Calculated properties

According to RPBE//rev-vdW-DF2, CO-covered Ni-terminated δ-Ni2Si(100), indexed with b < a < c (surface cell area 1.05 nm²) (remark: not checked against measurements) has a mean adsorption energy per adsorbate (negative if bound) (1.0 per nm²) of -1.50 eV, a mean adsorption energy per adsorbate (negative if bound) (3.8 per nm²) of -1.51 eV, a mean adsorption energy per adsorbate (negative if bound) (5.7 per nm²) of -1.37 eV, a mean adsorption energy per adsorbate (negative if bound) (7.6 per nm²) of -1.29 eV, a mean adsorption energy per adsorbate (negative if bound) (8.6 per nm²) of -1.09 eV and a mean adsorption energy per adsorbate (negative if bound) (9.6 per nm²) of -0.93 eV.

At the rev-vdW-DF2 level, an adlayer of C6H6 on Si-terminated TiSi2(111) in the C54 phase (surface cell area 1.82 nm²) (remark: not checked against measurements; a forced packing, past saturation) shows a mean adsorption energy per adsorbate (negative if bound) (4.4 per nm²) of 1.13 eV.

At the rev-vdW-DF2 level, the rhodium (211) surface with adsorbed AlF (surface cell area 1.07 nm²) (remark: not checked against measurements) shows a mean adsorption energy per adsorbate (negative if bound) (0.9 per nm²) of -3.83 eV, a mean adsorption energy per adsorbate (negative if bound) (5.6 per nm²) of -4.01 eV and a mean adsorption energy per adsorbate (negative if bound) (11.2 per nm²) of -3.78 eV.

At the RPBE//rev-vdW-DF2 level, NO(ads) on RuSi(110) (CsCl structure type), mixed Ru–Si termination (surface cell area 0.97 nm²) (remark: not checked against measurements) shows a mean adsorption energy per adsorbate (negative if bound) (1.0 per nm²) of -1.58 eV, a mean adsorption energy per adsorbate (negative if bound) (4.1 per nm²) of -1.30 eV, a mean adsorption energy per adsorbate (negative if bound) (6.2 per nm²) of -1.16 eV, a mean adsorption energy per adsorbate (negative if bound) (8.2 per nm²) of -1.05 eV, a mean adsorption energy per adsorbate (negative if bound) (9.3 per nm²) of -1.00 eV and a mean adsorption energy per adsorbate (negative if bound) (10.3 per nm²) of -0.90 eV.